{"formula": "LaAlO3 (amorphous)", "case": "reaction Al-O + NH3 → Al-NH2 + H-O of one molecule with one Al-O bond, at one 1.78 Å bond picked for a low transition state, with the attacked Al bonded to 4 O, and the leaving O to 2 Al and 2 La at angles of 99°, 109° and 136° to the bond, before the molecule comes", "xc": "r2SCAN+rVV10", "remark": "a learned potential made the glass", "Bader charge of the attacked Al [e]": 2.46, "Bader charge of the leaving O [e]": -1.62}